With r2SCAN, we obtain for TaPd₄Pt₄ intermetallic in I4/mmm an occupation n_5d per Ta atom of 3.6, a centroid of the occupied Ta 5d PDOS (E_F = 0) of -3.82 eV, an occupation n_4d per Pd atom of 9.2, a centroid of the occupied Pd 4d PDOS (E_F = 0) of -2.91 eV, an occupation n_5d per Pt atom of 9.0 and a centroid of the occupied Pt 5d PDOS (E_F = 0) of -3.40 eV.